Simulation summary

Formula; Case; Functional; Remark; Mean length of the stretching bonds [Å]
OH-terminated amorphous SiO2 (4.1 OH nm⁻²); band of the O-H stretch of weakly hydrogen-bonded OH bonded to Si (2 modes per cell) at the reacting site before the step O-H* + O-MoOCl3* → (O)2MoOCl2* + HCl (earlier: MoOCl4 binds at O-H and loses Cl as HCl), 1.5 nm² per periodic cell; rev-vdW-DF2; one small patch, and a learned potential made the glass; 0.977